Simulation summary

With HSE, we obtain for O_i diffusion in zinc-blende GaAs (F-43m) (neutral) a ΔEm for 3D migration of 1.79 eV.